Computed values

Formula & Space group & System & Theory & Remark & Result \\
\hline
HfPbTl2Se4 & C2/c & Tl_Pb^0, cell size N_atoms = 32 & r²SCAN & - & mean outward shift of the defect site's first shell of neighbours 0.025 Å; largest shift of a host atom 0.049 Å \\
MnLiSb & P4/nmm & Sb_Mn^0, cell size N_atoms = 24 & r²SCAN & - & mean outward shift of the defect site's first shell of neighbours 0.242 Å; largest shift of a host atom 0.244 Å \\
MoWV6 & P4/mmm & v_V^0 (site 3 of 3), cell size N_atoms = 32 & r²SCAN & - & mean outward shift of the defect site's first shell of neighbours -0.116 Å; largest shift of a host atom 0.124 Å \\
AlGaAs2 & Cm & As_Ga^0, cell size N_atoms = 40 & GGA-PBEsol & doubtful: the result may have an error that comes from the set-up or the analysis & mean outward shift of the defect site's first shell of neighbours 0.016 Å \\
RbBeF3 & P212121 & neutral F vacancy (site 1 of 3), 40-atom cell & HSE & - & mean outward shift of the defect site's first shell of neighbours -0.083 Å; largest shift of a host atom 0.341 Å \\
Ru6NbTa2Ti3 & I4/mmm & Nb_Ta^0, cell size N_atoms = 24 & r²SCAN & - & mean outward shift of the defect site's first shell of neighbours 0.011 Å; largest shift of a host atom 0.013 Å \\
ZnNaSO4F & C2/c & V_S^0, cell size N_atoms = 32 & r²SCAN & - & mean outward shift of the defect site's first shell of neighbours -0.193 Å; largest shift of a host atom 0.276 Å \\
In2Sc3YN6 & P-3m1 & V_N^0 (next to 3 In and 3 Y), cell size N_atoms = 36 & r²SCAN & - & mean outward shift of the defect site's first shell of neighbours 0.039 Å; largest shift of a host atom 0.069 Å \\
Pd3Au & I4/mmm & neutral Au-on-Pd antisite (site 2 of 2), 32-atom cell & r²SCAN & - & mean outward shift of the defect site's first shell of neighbours 0.016 Å; largest shift of a host atom 0.020 Å \\
MgSc2TaN4 & P2/m & neutral Sc vacancy (site 2 of 2), 32-atom cell & r²SCAN & - & mean outward shift of the defect site's first shell of neighbours 0.099 Å; largest shift of a host atom 0.167 Å \\
Ba3CuIn & C2/m & neutral Ba vacancy (4-fold site), 30-atom cell & r²SCAN & - & mean outward shift of the defect site's first shell of neighbours 0.006 Å; largest shift of a host atom 0.741 Å \\
KNaMg2P2 & P4mm & neutral K-on-Na antisite, 24-atom cell & r²SCAN & - & mean outward shift of the defect site's first shell of neighbours 0.016 Å; largest shift of a host atom 0.052 Å \\
Ga8PAs4Sb3 & R3m & V_Ga^0 (site 7 of 8), cell size N_atoms = 48 & r²SCAN & - & mean outward shift of the defect site's first shell of neighbours 0.006 Å; largest shift of a host atom 0.175 Å \\
VTi2HfO8 & Cm & v_Ti^0 (6-fold site), cell size N_atoms = 36 & HSE & - & mean outward shift of the defect site's first shell of neighbours 0.225 Å; largest shift of a host atom 0.888 Å \\
HfWTi3C5 & R3m & neutral Ti-on-Hf antisite, 40-atom cell & r²SCAN & - & mean outward shift of the defect site's first shell of neighbours -0.050 Å; largest shift of a host atom 0.051 Å \\
Pd2Zr & I4/mmm & V_Pd^0, cell size N_atoms = 27 & GGA-PBEsol & - & mean outward shift of the defect site's first shell of neighbours -0.012 Å; largest shift of a host atom 0.087 Å \\
Sn3Si5 & P-4m2 & V_Si^0 (next to 2 Si and 2 Sn), cell size N_atoms = 32 & GGA-PBEsol & - & mean outward shift of the defect site's first shell of neighbours -0.314 Å; largest shift of a host atom 0.834 Å \\
Au2K3RbP2 & Pm & V_P^0 (site 1 of 2), cell size N_atoms = 32 & r²SCAN & - & mean outward shift of the defect site's first shell of neighbours -0.070 Å; largest shift of a host atom 0.334 Å \\
Mo2STe3 & P-6m2 & V_Mo^0 (site 2 of 3), cell size N_atoms = 36 & r2SCAN+rVV10 & - & mean outward shift of the defect site's first shell of neighbours -0.093 Å; largest shift of a host atom 0.117 Å \\
CoRu3TaTi3 & P4mm & V_Ti^0 (site 1 of 3), cell size N_atoms = 32 & GGA-PBEsol & - & mean outward shift of the defect site's first shell of neighbours 0.000 Å; largest shift of a host atom 0.109 Å \\
Hf3S4Te2 & P3m1 & V_Hf^0 (site 1 of 3), cell size N_atoms = 36 & r2SCAN+D3(BJ) & doubtful: the cell, or its vacuum, may be too small for this result & mean outward shift of the defect site's first shell of neighbours -0.042 Å; largest shift of a host atom 0.391 Å \\
Ca2Ni3CuSi2 & P3m1 & neutral Si-on-Cu antisite, 32-atom cell & r²SCAN & - & mean outward shift of the defect site's first shell of neighbours -0.017 Å; largest shift of a host atom 0.141 Å \\
CoFeLaB2 & I-4m2 & Co_B^0, cell size N_atoms = 25 & r²SCAN & - & mean outward shift of the defect site's first shell of neighbours -0.030 Å; largest shift of a host atom 0.344 Å \\
InNi2Te & Pbcm & V_Te^0, cell size N_atoms = 32 & r²SCAN & - & mean outward shift of the defect site's first shell of neighbours 0.112 Å; largest shift of a host atom 0.215 Å \\
TiZr2S6 & P-3m1 & V_Ti^0, cell size N_atoms = 36 & r2SCAN+D3(BJ) & - & mean outward shift of the defect site's first shell of neighbours 0.033 Å; largest shift of a host atom 0.113 Å \\
IrRh2Ni5 & I4/mmm & neutral Ir-on-Ni antisite (next to 2 Ir, 6 Ni and 4 Rh), 32-atom cell & r²SCAN & - & mean outward shift of the defect site's first shell of neighbours 0.023 Å; largest shift of a host atom 0.039 Å \\
Nb2Cs5S4Br9 & Immm & Nb_Br^0 (site 1 of 3), cell size N_atoms = 40 & HSE & - & mean outward shift of the defect site's first shell of neighbours 0.101 Å; largest shift of a host atom 0.140 Å \\
Ni6PdCo2 & C2/m & Pd_Ni^0 (next to 3 Co and 9 Ni), cell size N_atoms = 36 & r²SCAN & - & mean outward shift of the defect site's first shell of neighbours 0.054 Å; largest shift of a host atom 0.065 Å \\
LiAc2FeO6 & Fm-3m & neutral Fe-on-Li antisite, 40-atom cell & r²SCAN & not the ground state & mean outward shift of the defect site's first shell of neighbours -0.161 Å; largest shift of a host atom 0.161 Å \\
CoLa2Ge2 & C2/m & V_La^0 (8-fold site), cell size N_atoms = 30 & r²SCAN & - & mean outward shift of the defect site's first shell of neighbours 0.025 Å; largest shift of a host atom 0.295 Å \\
Fe2CaSiP & I4mm & V_Si^0, cell size N_atoms = 25 & r²SCAN & doubtful & mean outward shift of the defect site's first shell of neighbours -0.138 Å; largest shift of a host atom 0.181 Å \\
Al6NiIrRu4 & P4mm & V_Ru^0 (site 3 of 4), cell size N_atoms = 48 & r²SCAN & - & mean outward shift of the defect site's first shell of neighbours -0.016 Å; largest shift of a host atom 0.030 Å \\